Simulation summary

MACE-MPA-0 (machine-learned potential) run on monoclinic Mg2S3TeZn2 (Cm) finished: lowest optical phonon at the zone centre (negative if imaginary) = 57.38 cm⁻¹
PET-MAD-S 1.6 (machine-learned potential) run on Cd2GeSiAs4 (I-42m) finished: lowest optical phonon at the zone centre (negative if imaginary) = 60.72 cm⁻¹
MACE-MPA-0 (machine-learned potential) run on trigonal CoO2Sr2Te2Zn (P3m1) finished: lowest optical phonon at the zone centre (negative if imaginary) = 41.01 cm⁻¹
PBEsol run on tetragonal ordered MnS0.5Te0.5 (I-42d) (remark: not the ground state) finished: lowest optical phonon at the zone centre (negative if imaginary) = 53.96 cm⁻¹
PBEsol run on cubic FeHfMg4 (F-43m) (remark: not the ground state) finished: lowest optical phonon at the zone centre (negative if imaginary) = -32.67 cm⁻¹
PET-OMat-S (machine-learned potential) run on rhombohedral Co2O6ScTa (R3) finished: lowest optical phonon at the zone centre (negative if imaginary) = 115.2 cm⁻¹
MACE-MPA-0 (machine-learned potential) run on monoclinic LuN3W (C2/m) (remark: doubtful: it relaxed to a cell whose proportions differ from the given one's by over 8%) finished: lowest optical phonon at the zone centre (negative if imaginary) = 55.90 cm⁻¹
MACE-MPA-0 (machine-learned potential) run on Ir3Ge4 (R-3m) finished: lowest optical phonon at the zone centre (negative if imaginary) = 65.05 cm⁻¹
PET-OMat-S (machine-learned potential) run on trigonal Al2Au2Ni2TiZr (P3m1) finished: lowest optical phonon at the zone centre (negative if imaginary) = 75.98 cm⁻¹
SevenNet-l3i5 (machine-learned potential) run on orthorhombic Ir2NiPb2SiTi3 (Amm2) finished: lowest optical phonon at the zone centre (negative if imaginary) = 51.12 cm⁻¹
PET-OMat-S (machine-learned potential) run on orthorhombic CrMnO8Sb2 (Cmmm) finished: lowest optical phonon at the zone centre (negative if imaginary) = 91.98 cm⁻¹
PBEsol+U run on beta-Mn2O7V2 (C2/m), -2.4% equibiaxial strain in (001) finished: lowest optical phonon at the zone centre (negative if imaginary) = 100.3 cm⁻¹
MACE-MPA-0 (machine-learned potential) run on tetragonal CrNb7 (I4/mmm) finished: lowest optical phonon at the zone centre (negative if imaginary) = 116.4 cm⁻¹
PBEsol run on tetragonal FeHf2Ir (P4/mmm) finished: lowest optical phonon at the zone centre (negative if imaginary) = 101.8 cm⁻¹
SevenNet-0+D3(BJ) (machine-learned potential) run on tetragonal AsBiCa2OSr2 (I4mm) finished: lowest optical phonon at the zone centre (negative if imaginary) = 52.93 cm⁻¹
PET-OMat-S (machine-learned potential) run on orthorhombic Ge3PdPt5 (Amm2) finished: lowest optical phonon at the zone centre (negative if imaginary) = 45.48 cm⁻¹